Computed values

| compound | space group | system | theory | remark | γ_surf [J/m2] |
|---|---|---|---|---|---|
| hexagonal Zr2V3Ru | #194 | (10-10) surface, 9.0 Å thick | SG4 | doubtful: it includes the strain energy of another functional's geometry | 2.56 |